Calculated properties

crystal, symmetry, case, method, remark, result
Mn2PdAu3, Cmmm, -, PET-OMat-S (machine-learned potential), doubtful: it relaxed to a cell whose proportions differ from the given one's by over 8%, shear modulus (Hill average) 36.68 GPa; Young's modulus (Hill average) 100.3 GPa; Poisson's ratio (Hill average) 0.367; longitudinal speed of sound in a polycrystal 3.587 km/s; transverse speed of sound in a polycrystal 1.645 km/s; elastic Debye temperature 216.9 K
F₆NaRh, R-3, +1% biaxial strain parallel to (0001), DFT (PBEsol), doubtful: the cell may not be fully relaxed, volume 14.9 Å³ per atom
La₂N₂Se₂Ti, I4/mmm, -, r2SCAN meta-GGA, -, volume 18.9 Å³ per atom
Co₇MnNi₂, P3m1, -, MACE-MPA-0 (machine-learned potential), -, formation energy 0.02 eV per atom
C₂GePTi₄, P-6m2, -, r2SCAN meta-GGA, -, volume 13.0 Å³ per atom
zinc polonide (ZnPo), P6₃mc, -, DFT (PBEsol), without LO-TO splitting, highest zone-center phonon 163 cm⁻¹
Cd₃Pb₂SeTe₄, Cm, -, HSE06 hybrid DFT, -, calculated smallest direct gap 1.940 eV
PdV₄, Fmmm, -, DFT-LDA, doubtful: it includes the strain energy of another functional's geometry, formation energy -0.07 eV per atom